Formula	System	Functional	Remark	Result
reaction MoHCp(CO)3* → MoH(cyclo[CCHCHCHCH])(CO)3* + H* on Mo(110) precovered with 9.1 CO per nm²	1.75 nm² surface supercell	harmonic transition-state theory on optB88-vdW//rev-vdW-DF2	the same calculation in rev-vdW-DF2 missed its lab check on clean surfaces' barriers; the barrier may be too high, as the path starts above the reactants' lowest state; a lower path, on which other bonds change too, may exist; any barrier to entering the layer is left out; may be too fast, as any rise to the separated fragments isn't counted	log10 γ (reaction probability per gas-phase collision with the surface, no blocking by the layer, 300 °C) 0.0
conversion of the ring species cyclo[CH2CH2CH2CHCH]* to cyclo[CH2CH2CHCHCH]* with release of H* onto Al/Ru-terminated RuAl(110)	-	r²SCAN+rVV10//rev-vdW-DF2	not checked against measurements; the slab's lower magnetic state isn't used	ΔE_r (each adsorbed species calculated separately) -0.43 eV
Mo-site Be in amorphous Mo2C	average over sites	PBEsol on r²SCAN geometries	not checked against measurements; a learned potential made the glass	ΔE_sub, reference: bulk Be, bulk Mo 0.33 eV
orthorhombic O3PbZr	Ta-for-Zr substitution	r2SCAN	a lower state may be missing; the spin is unsure	no. of unpaired electrons for defect charge -4 1
corundum (Al2O3)	Pb-for-Al substitution, charge 0, spin 1/2, about C3 symmetry, nucleus: Al with 6 O at 1.83 to 2.01 Å, 3.37 Å from the atom with the most spin, mean of 3 alike	r²SCAN on HSE06 geometries	the isotropic part lacks core polarization	²⁷Al Fermi contact coupling A_iso -3.56 MHz; ²⁷Al dipolar hyperfine coupling b (A_∥ = a_iso + 2b) 0.42 MHz
the reaction HF* → F* + H* on Rh(111) precovered with 11.9 F per nm²	1.01 nm² cell	harmonic transition-state theory on r²SCAN+rVV10//rev-vdW-DF2	the same calculation in rev-vdW-DF2 missed its lab check on clean surfaces' barriers; the barrier may be too high, as the path starts above the reactants' lowest state; a lower path, on which other bonds change too, may exist; only an estimate, as no saddle converged; the slab's lower magnetic state isn't used	common logarithm of the rate constant of the back reaction in s⁻¹ per site, at 300 °C and unit coverages 11.1; log10 γ (reaction probability per gas-phase collision with the surface, no blocking by the layer, 300 °C) -16.3
OH adsorbed on graphite(0001)	coverage 0.77 per nm², intact	r²SCAN+rVV10	-	surface distortion energy 1.17 eV; adsorbate deformation energy 0.00 eV; interaction energy of the deformed adsorbate and surface -1.76 eV; nonlocal dispersion contribution to the adsorption energy -0.11 eV; change in zero-point energy upon adsorption 0.16 eV; maximum harmonic frequency of the adsorbate 3740 cm⁻¹
w-AlN	Mn-for-Al substitution, charge +1, spin 3/2, about Cs symmetry, nucleus: Al with 4 N at 1.87 to 1.95 Å, 3.08 Å from the atom with the most spin	DD-PBE0 on HSE06 geometries	-	²⁷Al nuclear quadrupole coupling constant (NQCC) 7.53 MHz; spin density integrated over the atom's Voronoi cell 0.004 electrons
gaseous furan	-	G0W0@ωB97X-D3(BJ)//ωB97X-D3(BJ)	not checked against measurements	ionization energy of occupied level 11, counted from the highest, degenerate levels grouped 23.9 eV; ionization energy of occupied level 12, counted from the highest, degenerate levels grouped 25.2 eV; ionization energy of occupied level 13, counted from the highest, degenerate levels grouped 33.8 eV
Si-O bond of Si(OH)2-O in the Si(OH)2O(SiH2O)4 ring broken by aqueous H2F3⁻, as a cluster model of SiO2	associative pathway, 3 additional explicit waters, etchant concentration 1 mol/L	PBE0-D3(BJ)/SMD//B3LYP-D4	this method missed its lab check	Gibbs free energy barrier at 25 °C (largest rise from the reactants or any preceding minimum) 44.1 kJ/mol; log₁₀(k_TST/s⁻¹) per bond (25 °C, [etchant] = 1 M) 5.1
(110) MgF2 surface	ligand transfer F* + SiBr4 → Br* + SiFBr3, which hands Br to a top Mg atom (originally bonded to 5 F), surface unit cell of 1.58 nm²	RPBE//r²SCAN+rVV10	not checked against measurements; the ligand ends on another atom	net reaction energy including product desorption, relative to the separated reactants 0.16 eV; ΔE_des of the gaseous product -0.66 eV
molybdenum incorporated on nickel sites at the Σ9 symmetric tilt GB (plane (221), rotation axis [1-10]) in CsCl-type NiAl	1.35 at/nm² of solute	r2SCAN	a lower structure may exist	nearest-neighbour Mo–Ni spacing (minimum) 2.55 Å; nearest-neighbour Mo–Al spacing (minimum) 2.56 Å; Bader charge q_B of the Mo impurity -1.96 e; GB expansion along the plane normal, referenced to the clean GB 0.07 Å